At the rev-vdW-DF2 level, the band of the scissor of SiH2 bonded to two Si (one mode per cell) at the reacting site before the step Cl* + H* → HCl(g) (with one atom from each of two neighbouring top atoms that aren't dimerised (SiH-Cl and SiH-H); each site atom also has an outer H) on otherwise H-covered Si(001)-2×1 (2.4 nm² cell) (remark: not checked against measurements) shows a surface-normal component of the infrared intensity per cell of 15 km/mol.